{"compound": "V_N near the SiO₂/GaN(11̄00) interface", "system": "4.4 Å into the GaN from interface 2, at a site bonded to 4 Ga", "method": "HISS", "remark": "one site in one model; the same calculation in HSE06 missed its lab check", "E(+3/+1) − EV, with EV of GaN [eV]": 0.71, "E(+1/0) − EV, with EV of GaN [eV]": 3.44, "E(0/-1) − EV, with EV of GaN [eV]": 3.62}
{"compound": "N vacancy with added F near the interface of Al2O3 on GaN(0001)", "system": "1.5 Å into the GaN from interface 1, the Ga face, (0001), of GaN against Al2O3", "method": "HSE06 hybrid DFT", "remark": "one site in one model; this method missed its lab check", "E(+2/0) − EV, with EV of GaN [eV]": 2.21}